DFT results

two-atom system of uncharged Ni and Au in free space, collision: head-on, energy: CM frame, electronic state: lowest found by scalar-relativistic ωB97M-V (remark: not checked against measurements) → r_min(E = 1 eV) 1.859 Å, r_min(E = 3 eV) 1.766 Å, r_min(E = 10 eV) 1.590 Å, r_min(E = 30 eV) 1.373 Å, r_min(E = 100 eV) 1.110 Å, r_min(E = 300 eV) 0.878 Å